Calculated properties

## In2AlPSb2 in Cm, #8
r²SCAN results
lattice constant a: 14.47 Å
lattice constant b: 4.363 Å
lattice constant c: 12.37 Å

## ordered Mo0.5W2.5Al4 in Cmmm, #65
r²SCAN results
remark: doubtful: the cell and its end members may not have kept one structure
energy of mixing from W3Al4 and Mo3Al4 in the I4/mmm structure: -5.005 meV/atom

## SrCa2In2Ge in Cmcm, #63, neutral In monovacancy, supercell size: 36 atoms
GGA-PBEsol results
density of states within about 0.4 eV of the Fermi level: 0.535 states/eV per atom

## SrO2, (100) film, about 10 Å thick
HISS results
electron affinity: 1.01 eV